First-principles data

[PET-MAD-S 1.6 (machine-learned potential)] AlGa3NPAs2 (Cm): polycrystalline shear modulus in the Voigt-Reuss-Hill approximation = 54.20 GPa, Hill Young's modulus E_H = 134.7 GPa, E_mix (ref. Ga₄NPAs₂ and Al₄NPAs₂, both I4̄2m) = 0.140 meV per atom, ν (Hill average) = 0.243, H_V (empirical estimate) = 8.184 GPa, longitudinal sound speed in the polycrystalline material = 5.774 km/s
[LDA] Al2S3 (C2/m): formation energy from the elements = -1.2 eV per atom [lab value: Al2S3 (P61): formation enthalpy = -172.9 kcal/mol, or -1.5 eV/atom (298 K, combustion microbomb calorimetry)]
[LDA] B₄CaSc (112̄0) surface (P6/mmm, No. 191), t_film = 9.5 Å (remark: doubtful: it includes the strain energy of another functional's geometry): E_surf = 2.3 J m-2
[optB88-vdW] PdAg2 (Pnma), (001) surface, 18.1 Å film (remark: doubtful: it includes the strain energy of another functional's geometry): E_surf = 1.2 J m-2
[PBEsol] Pd₂Si₂Sr (100) surface (I4/mmm, No. 139), t_film = 6.4 Å: vacuum work function = 3.6 eV
[MACE-MPA-0 (machine-learned potential)] NbRh (Pmma), In substituting for Nb (site 1 of 2), 1 in 12: substitution energy = 0.3 eV
[HSE06] w-indium nitride, point defect Ag_In, 1/18 substitution (remark: doubtful: the moment doesn't fit the electron count, so bands are partly filled on this k-mesh): calculated widest gap in the density of states around E_F = 0.318 eV, calculated E_LUMO − E_HOMO = 0.000 eV, M_tot per cell = 2.25 μB, maximum atom-resolved spin moment = 0.471 μB [lab value: undoped InN (P63mc): band gap = 0.7 eV (approximate)]
[PET-OMat-S (machine-learned potential)] AuZn₂Zr (F4̄3m, No. 216): V/N = 17 Å³/atom
[r²SCAN] Mo4AgCuAl10 (Pmmm), neutral Cu-on-Mo antisite (site 2 of 3), 32-atom cell, from the pure elements: E_f = 1.0 eV
[r²SCAN] MoNi₅ (101̄0) surface (P6̄2m, No. 189), t_film = 15.1 Å: DOS within ~0.2 eV of E_F = 1.138 states/eV per atom
[PBEsol] Ca2AgAl7 (P4mm), Pb substituting for Ag, 1 in 4: DOS within ~0.4 eV of E_F = 0.284 states/eV per atom
[PBEsol] Cs₂H₄Pd (P4₂/mnm, No. 136): polycrystalline shear modulus in the Voigt-Reuss-Hill approximation = 5.16 GPa, Hill Young's modulus E_H = 13.68 GPa, elastic stiffness constant C11 = 23.02 GPa, elastic stiffness constant C12 = 10.30 GPa, elastic stiffness constant C13 = 8.65 GPa, elastic stiffness constant C33 = 18.23 GPa